Calculations on Co substituting for Cu (next to 8 In and 2 Ni) in NiAgCu2In8 (space group C222) (1 in 6) with DFT (PBEsol) yield a substitutional energy of 0.1 eV.
Calculations on Ge substituting for As (site 1 of 4) in ordered GaAs0.625Sb0.375 (space group Pmm2) (1 in 10) with HSE06 hybrid DFT (remark: doubtful: it includes the strain energy of another functional's geometry) yield a substitutional energy of 1.4 eV.
Calculations on Bi substituting for Ti in Ti2NAs (space group P63/mmc) (1 in 16) with r2SCAN meta-GGA yield a substitutional energy of 7.3 eV.
Calculations on Al substituting for B (site 1 of 2) in SnB4O7 (space group Pmn21) (1 in 16) with r2SCAN meta-GGA yield a substitutional energy of -0.9 eV.